Computed values

PBEsol run on TiVO4 (space group Pmc21) finished: DOS near E_F (about ±0.4 eV) = 0.246 states/eV per atom, DOS spin polarization near E_F = 66.31 %, G_Hill = 23.77 GPa, E_Hill = 59.78 GPa, highest spin magnetic moment among all atomic sites = 0.768 μB, Voigt-Reuss-Hill Poisson ratio ν_VRH = 0.258
r2SCAN run on Cd6SSe2Te3 (space group P-4m2, tetragonal), neutral Cd antisite on the Te site (site 1 of 2), 24-atom host supercell finished: average outward displacement of the defect's nearest neighbors = 0.005 angstrom, maximum host-atom displacement Δr_max = 0.199 angstrom
LDA run on Fe2S3 (space group R-3c, rhombohedral) finished: theoretical energy gap = 0.00 eV
HSE06 run on Ca2CoNaN (space group P4/mmm) finished: theoretical energy gap = 0.00 eV
HISS run on LiNaO2Zn (space group C2/m, monoclinic), (100) facet, 10.5 Å thick film finished: E_vac − E_CBM = 1.39 eV
r2SCAN run on ordered PbS0.25Se0.25Te0.5 (space group P4mm, tetragonal) finished: theoretical energy gap = 0.44 eV
HISS run on Br3CsK2 (space group Immm, orthorhombic), (010) facet, 6.9 Å thick film finished: E_vac − E_CBM = 1.14 eV
PET-MAD-S 1.6 (machine-learned potential) run on Mo3TaTi (space group Fmm2, orthorhombic), (010) facet, 6.8 Å thick film finished: E_surf = 2.69 J m⁻²
LDA run on TiMnGaC (space group P63mc), neutral Ga interstitial, 32-atom cell finished: DOS near E_F (about ±0.4 eV) = 0.603 states/eV per atom, DOS spin polarization near E_F = 0.08 %, highest spin magnetic moment among all atomic sites = 1.467 μB
v2-sregTM run on ZrB2, (10-11) film, about 13 Å thick, with Ti for the outermost Zr finished: electron work function = 4.73 eV
r2SCAN+D3(BJ) run on ordered Mg0.125Zn0.875O (space group I-42m, tetragonal), substitutional N impurity at the O site (next to 4 Zn), 1 in every 16 substituted (remark: doubtful) finished: net spin magnetization integrated over the cell = 0.338 μB, highest spin magnetic moment among all atomic sites = 0.160 μB
WC run on Al2CTa3 (space group P4_132, cubic), substitutional Si impurity at the Al site, 1 in every 8 substituted (remark: doubtful: it includes the strain energy of another functional's geometry) finished: ΔE_sub = 0.12 eV
PET-OMat-S (machine-learned potential) run on B4FeTa (space group P6/mmm, hexagonal), (11-20) facet, 9.3 Å thick film finished: E_surf = 2.29 J m⁻²
HSE06 run on CaMgRb2Sb2 (space group P-4m2, tetragonal), neutral Ca vacancy, 24-atom host supercell finished: theoretical width of the largest electronic gap close to E_F = 0.635 eV, theoretical highest occupied to lowest unoccupied eigenvalue gap = 0.000 eV, net spin magnetization integrated over the cell = 2 μB, highest spin magnetic moment among all atomic sites = 0.295 μB
HSE06 run on D022 Al3Ta (space group I4/mmm, tetragonal), substitutional Au impurity at the Al site (site 1 of 2), 1 in every 27 substituted finished: ΔE_sub = 0.81 eV
PBEsol run on Ta5Co (space group C2/m), (100) surface, 4.8 Å film finished: DOS near E_F (about ±0.2 eV) = 1.040 states/eV per atom, DOS spin polarization near E_F = 16.48 %, highest spin magnetic moment among all atomic sites = 1.016 μB